Simulation summary

Within HSE06, Ca6RuO8 (Fm-3m) is found to have a calculated smallest direct gap of 2.15 eV.
Within HSE06, PbAl2Sb2O7 (R32, rhombohedral) is found to have a calculated smallest direct gap of 4.62 eV, a bandgap calculated with spin–orbit coupling (SOC) of 3.70 eV and a calculated lowest direct bandgap including spin-orbit interaction of 4.20 eV.
Within HSE06, Cd6PdO8 (Fm-3m, cubic) is found to have a calculated smallest direct gap of 1.52 eV and a bandgap calculated with spin–orbit coupling (SOC) of 1.48 eV.
AgZn2Cl5 (Cmcm, orthorhombic) was studied in HSE06, where its calculated smallest direct gap equals 4.56 eV and its bandgap calculated with spin–orbit coupling (SOC) equals 4.48 eV.
C22H16Ag4N14O12 (P-1, triclinic) was studied in HSE06, where its calculated smallest direct gap equals 3.78 eV and its bandgap calculated with spin–orbit coupling (SOC) equals 3.76 eV.
Within HSE06, Rb2OsO2Br4 (I4/mmm, tetragonal) is found to have a calculated smallest direct gap of 2.88 eV, a bandgap calculated with spin–orbit coupling (SOC) of 2.88 eV and a calculated lowest direct bandgap including spin-orbit interaction of 2.88 eV.
ordered K0.5Na0.5F (R-3m, rhombohedral) was studied in r²SCAN, where its calculated smallest direct gap equals 6.98 eV.
Within r²SCAN+rVV10, C2H4N2O2 (P21/c) is found to have a calculated smallest direct gap of 2.51 eV.
Within HSE06, CaFe4(PO4)4 (P1) is found to have a calculated smallest direct gap of 1.84 eV.
CuVF6 (I4/mmm) was studied in HSE06, where its calculated smallest direct gap equals 3.46 eV.
NaAgRhF6 (P42nm, tetragonal) was studied in HSE06, where its calculated smallest direct gap equals 0.84 eV.
Within HSE06, Cs5AgAs2 (R-3m) is found to have a calculated smallest direct gap of 1.93 eV and a bandgap calculated with spin–orbit coupling (SOC) of 1.49 eV.
Within HSE06, 2H-tantalum(IV) selenide (P63/mmc, hexagonal) is found to have a calculated smallest direct gap of 0.57 eV.
SrAuScTe3 (P21/m) was studied in HSE06, where its calculated smallest direct gap equals 0.85 eV, its bandgap calculated with spin–orbit coupling (SOC) equals 0.55 eV and its calculated lowest direct bandgap including spin-orbit interaction equals 0.74 eV.
Cs4RbKAs2 (P-6m2) was studied in r²SCAN+rVV10, where its calculated smallest direct gap equals 0.52 eV.
Within HSE06, Ba2Pb2YCu3O8 (P2221, orthorhombic) is found to have a calculated smallest direct gap of 2.06 eV and a bandgap calculated with spin–orbit coupling (SOC) of 1.97 eV.